DFT results

At the optB88-vdW//rev-vdW-DF2 level, the reaction SiHCl3* → SiCl3* + H* on Si-terminated NiSi2(111) (remark: not checked against measurements) shows a reaction energy with each species adsorbed separately of -0.78 eV.